First-principles data

Within r2SCAN+D3(BJ), a neutral Al vacancy (next to 1 Al and 3 Se) in Al2SeS (P-6m2) (32-atom cell) (remark: doubtful: the moment doesn't fit the electron count, so bands are partly filled on this k-mesh) is found to have a calculated width of the largest electronic gap close to E_F of 0.940 eV and a calculated energy of the lowest unoccupied state relative to the highest occupied state of 0.000 eV. Se6 Sn1 Ta2 (#12) was studied in DFT (LDA) (remark: doubtful: it includes the strain energy of another functional's geometry), where its E_f equals -0.62 eV per atom. F substituting for O (next to 1 Hf and 2 Zr) in HfZrO4 (I-4m2) (25% F) was studied in DFT-PBEsol (remark: doubtful), where its c lattice constant equals 10.68 Å and its relative change in volume per atom equals 4.247 %. A neutral Mg vacancy in Mg3Pt2Al (Fd-3m) (24-atom cell) was studied in DFT-PBE, where its DOS within ~0.4 eV of E_F equals 0.375 states/eV per atom. KLaZrSnO6 (I4/mmm) was studied in DFT-PBE, where its E_f equals -2.65 eV per atom. Within SCAN, Mg1 O5 Ti1 Zr1 (#38) (remark: doubtful: it includes the strain energy of another functional's geometry) is found to have an E_f of -3.45 eV per atom. Within DFT-PBEsol, the point defect V_Ta^× in C4 Hf1 Nb1 Ta2 (#12) (32-atom supercell) is found to have a DOS within ~0.4 eV of E_F of 0.253 states/eV per atom. The (11-20) surface of NaNbO3 (R3c) (11.0 Å film) was studied in DFT-PBEsol, where its ionisation energy equals 6.51 eV.